First-principles data

According to DFT (r2SCAN), Al1 Cu3 S4 [P-43m, No. 215] has a volume per atom of 17.9 Å^3/atom. According to the study of adsorption in HSE06+D4 (starting from r²SCAN+rVV10's structures), the Bi1 Na1 Rb2 Se4(101) surface [I-42m, No. 121] (slab: large) has a H adsorption energy (HSE06+D4) of 0.15 eV. According to r²SCANh, Hg1 O32 Te8 Zn7 [C2, No. 5] has a formation enthalpy of -1.18 eV atom⁻¹. According to the study of doping limits (r²SCAN+rVV10, against HSE06's band edges), Cu4ZrS4 [I-42m] has a depth of the n-type pinning level below the bottom of the conduction band of 1.36 eV and a lowest Fermi level attainable by p-type doping, referenced to the VBM of 0.78 eV. At the DFT (LDA) level, lutetium digermanate [C2/m, No. 12] shows a bulk modulus B of 145 GPa. According to DFT (r2SCAN), Ca3 S8 Y4 [C2/m, No. 12] has a shear modulus of 46 GPa and an E of 113 GPa. According to DFT (r2SCAN), As2Te2S [R-3m] has a shear modulus of 17 GPa and an E of 42 GPa. At the DFT (r2SCAN) level, Nb1 Pd2 Pt1 [Pmmn, No. 59] shows a theoretical density of 13.47 g cm⁻³, a decomposition energy ΔEd (compound minus competing phases) of 6 meV atom⁻¹, an energy of cohesion of 5.63 eV atom⁻¹ and a N(EF) of 0.54 per eV per atom. At the r²SCAN+rVV10 level, Cu1 Ni2 Y6 [Immm, No. 71] shows a calculated Eg of 0.00 eV. According to DFT (r2SCAN), a dilute H solute in Hf2InN [P63/mmc] has a ΔH_sol(H on N site) of -0.15 eV, an enthalpy of solution of H substituting for N at the solubility limit of 0.57 eV and a H_N defect relaxation volume ΔV_rel of 3.2 Å^3. According to r²SCAN+rVV10, Lu1 Ni5 Sn1 [Pnma, No. 62] has a volume per atom of 13.5 Å^3/atom. According to DFT (r2SCAN), the spinel zinc iron oxide(310) surface [Fd-3m, No. 227] has a specific surface energy of 1.28 J m-2. According to r²SCAN+rVV10, Mo2 O6 Sc1 [P21/c, No. 14] has a magnetic moment per atom of 0.06 μB per atom. At the DFT (r2SCAN) level, NaYIrO4 [Amm2] shows a theoretical density of 7.53 g cm⁻³, a decomposition energy ΔEd (compound minus competing phases) of 42 meV atom⁻¹, an energy of cohesion of 5.53 eV atom⁻¹ and a N(EF) of 0.19 per eV per atom. According to DFT (r2SCAN), the Ba2 Mn1 O6 Ru1(010) surface [C2/m, No. 12] has a specific surface energy of 1.04 J m-2. According to DFT (r2SCAN), the Al5 Cu4 Ni1(201) surface [C2/m, No. 12] (spin-restricted) has a specific surface energy of 1.75 J m-2.